First-principles data

Within CCSD(T)//ωB97X-D3(BJ), the gas-phase dissociation AlMe(OiPr) → AlMe + OiPr (remark: not checked against measurements) is found to have an energy required to break the bond at T = 0 K of 3.46 eV.
Within harmonic transition-state theory on rev-vdW-DF2, the reaction Mo((CH3)3CN)(N(CH3)2)2* → Mo((CH3)3CN)(N(CH3)2)* + N(CH3)2* on Mo(321) (remark: this method missed its lab check on barriers) is found to have a log10(k_f/s⁻¹) at 200 °C of 10.5, a log10(k_f/s⁻¹) at 300 °C of 10.9 and a log10(k_f/s⁻¹) at 400 °C of 11.2.
HfCl4 adsorbed on aminated monoclinic HfO2(001), with 3.8 bridging NH2 and 3.8 bridging OH per nm² (molecularly adsorbed at 0.95 per nm²) was studied in RPBE-D3//r²SCAN+rVV10 (remark: not checked against measurements; the surface is metastable, as it has a lower form), where its adsorption energy (negative if bound) equals -1.81 eV.
the gas-phase dissociative electron attachment e⁻ + NHiPr → iPr + NH⁻ (parent molecule: isopropylaminyl radical) was studied in B2GP-PLYP-D3(BJ)//ωB97X-D3(BJ) (remark: not checked against measurements), where its E_th (thermochemical, 0 K) equals 2.97 eV.
N on O's site in ZrSiO4 (I41/amd) (charge 0, spin 1/2, about Cs symmetry, nucleus: Zr with 7 O at 2.13 to 2.33 Å and 1 N at 2.28 Å, 2.28 Å from the atom with the most spin) was studied in HSE06, where its C_Q(⁹¹Zr) equals -22.0 MHz, its EFG asymmetry parameter η equals 0.35, its integrated spin magnetization in the atom's Voronoi volume equals -0.012 electrons, its site-projected net spin of s character (PAW sphere) equals -0.003 electrons, its integrated p spin density inside the atomic PAW sphere equals -0.001 electrons and its d-projected spin magnetization within the atom's PAW sphere equals -0.011 electrons.
The reaction N-H* + SiMe3(NHSiMe3) → N-SiMe2(NHSiMe3)* + CH4 (first ligand exchange) on β-phase Si3N4(0001) at coverages of 6.0 NH2 nm⁻² and 6.0 NH nm⁻² (slab area 1.50 nm² per cell) was studied in HSE06-D3(BJ)//r²SCAN+rVV10 (remark: r2SCAN+rVV10 missed its lab check on barriers), where its E(TS) − E(adsorbed reactants) equals 2.33 eV, its TS energy relative to isolated reactants equals 1.62 eV, its back-reaction barrier from the surface-bound products equals 3.24 eV and its overall barrier E_b (biggest climb from any state to a downstream state, up to and including desorption) equals 2.33 eV.
A complex of an oxygen-site vacancy and nitrogen at the oxygen position in θ-aluminum oxide (#12) (global-minimum configuration found for each charge state) was studied in HSE06 (remark: its two charges lie on unlike sites or axes; not checked against measurements), where its (+1/-1) charge transition level above the VBM at -1.5% hydrostatic volume change equals 3.965 eV, its (+1/-1) charge transition level above the VBM at +1.5% hydrostatic volume change equals 3.996 eV, its CTL (+1/-1) referenced to the valence band edge, -2% in-plane biaxial strain on (001) equals 4.022 eV, its CTL (+1/-1) referenced to the valence band edge, +2% in-plane biaxial strain on (001) equals 3.972 eV, its thermodynamic transition level ε(+1/-1) relative to the valence band maximum, uniaxial stress along [100] giving -1% strain equals 4.003 eV and its thermodynamic transition level ε(+1/-1) relative to the valence band maximum, uniaxial stress along [100] giving +1% strain equals 3.960 eV.
The reaction O-H* + Mo(C6H6)2 → O-Mo(C6H6)(C6H6·H)* on amorphous WO3 with 4.1 × 10¹⁴ OH/cm² (model of W native oxide) (simulation cell cross-section 1.46 nm²) was studied in r²SCAN+rVV10 (remark: this method missed its lab check on barriers; a lower path may exist; a spin crossing wasn't calculated; an electron probably moves on adsorption; may be too low, as electrons probably enter the slab's coarsely sampled conduction band; one patch of a glass that a learned potential made; the adsorbed molecule is an ion; the path was followed in a higher electronic state), where its E_TS − E_IS, with the adsorbed state as initial state (IS) equals 1.25 eV.